We ran MACE-MPA-0 (machine-learned potential) on BiSbCr2O6 [R3] and found that its Voigt–Reuss–Hill shear modulus is 26.39 GPa, its isotropic Young's modulus in the Voigt–Reuss–Hill (VRH) scheme is 74.51 GPa, its highest Γ-point phonon frequency of the simulation cell is 510.2 cm^-1, its ν (Hill average) is 0.412, its longitudinal sound velocity v_l (polycrystalline) is 5.112 km s⁻¹ and its polycrystalline transverse sound velocity is 1.980 km s⁻¹.
When Bi4 S6 Sb4 Se1 Te5 [No. 6] is calculated with PET-OMat-S+D3(BJ) (machine-learned potential), the Voigt–Reuss–Hill shear modulus is 13.54 GPa, the isotropic Young's modulus in the Voigt–Reuss–Hill (VRH) scheme is 35.42 GPa, the highest Γ-point phonon frequency of the simulation cell is 227.0 cm^-1, the alloy formation enthalpy from the Cm parent compounds Bi2Sb2S3Se3 and Bi2Sb2S3Te3 is 6.208 meV/atom and the ν (Hill average) is 0.308.
We ran PET-OMat-S (machine-learned potential) on Au2 Cu3 [No. 12] and found that its Voigt–Reuss–Hill shear modulus is 27.10 GPa and its isotropic Young's modulus in the Voigt–Reuss–Hill (VRH) scheme is 76.26 GPa.
We ran PET-MAD-S 1.6 (machine-learned potential) on Sb4SeTe5 [C2/m] and found that its Voigt–Reuss–Hill shear modulus is 14.51 GPa, its isotropic Young's modulus in the Voigt–Reuss–Hill (VRH) scheme is 35.87 GPa, its ν (Hill average) is 0.236, its longitudinal sound velocity v_l (polycrystalline) is 2.642 km s⁻¹, its polycrystalline transverse sound velocity is 1.552 km s⁻¹ and its Debye temperature from elastic constants is 159.4 K.